Computed values

Crystal; Case; Functional; Remark; CBM weight on layer 5 from the bottom [%]; CBM weight on layer 6 from the bottom [%]
6-layer stack of H-MoTe2 in AbA BcB AbA BcB AbA BcB stacking; sites lettered from the bottom, anions in capitals; r2SCAN+rVV10; not checked against measurements; 20; 5
6-layer stack of BN in Ab Bc Ca Ab Bc Ca stacking; sites lettered from the bottom, anions in capitals; r2SCAN+rVV10; not checked against measurements; 38; 26
vdW stack of 6 MoSe2 monolayers in AbA/BcB/CaC/AbA/BcB/CaC registry; sites lettered from the bottom, anions in capitals; rev-vdW-DF2 with spin-orbit coupling; not checked against measurements; 2; 0.00